| compound | symmetry | functional | K_0 [GPa] |
|---|---|---|---|
| Nd3NS3 | Pnma | r²SCAN | 60 |
| Li3GeTeSe2 | P21/c | r2SCAN+rVV10 | 24 |